First-principles data

Compound; System; Theory; Remark; Result
reaction H2* → 2 H* on Si-terminated IrSi(011) (axes b < a < c) precovered with 15.3 Si per nm²; 1.57 nm² surface supercell; r²SCAN+rVV10//rev-vdW-DF2; "not checked against measurements; a stray imaginary mode, so a lower structure may lie near; the surface itself rearranges; the layer is metastable"; ΔrE for separately adsorbed species -1.74 eV
Ta(110) + 0.8 Br nm⁻² (terrace); etch step *Ta + *Br → TaBr(g) (the Ta is an adatom, and takes Br from the terrace), surface unit cell of 1.23 nm²; rev-vdW-DF2//r²SCAN+rVV10; "not checked against measurements; its electronic state is in doubt; the product is barely a minimum"; surface reaction energy before product desorption 0.37 eV
the reaction Al(Me-amd)(CH3)2* → Al(CH3)2* + Me-amd* on Co(0001); Me-amd: N,N'-dimethylacetamidinate; rev-vdW-DF2; this method puts whole depositions too far uphill; ΔrE for separately adsorbed species 0.31 eV
SiH3Cl(ads) → SiH3(ads) + Cl(ads) over Cl-precovered (7.2 per nm²) Ru/Si-terminated RuSi(110) of the CsCl type; 0.97 nm² surface supercell; r²SCAN+rVV10//rev-vdW-DF2; "not checked against measurements; the layer rearranges into a higher form than its reference, and a lower one may exist"; ΔrE for separately adsorbed species 0.38 eV